{"formula": "tetragonal Fe2B", "case": "gallium at the iron position, 1 out of 16", "xc": "PBEsol", "substitution energy [eV]": 0.84}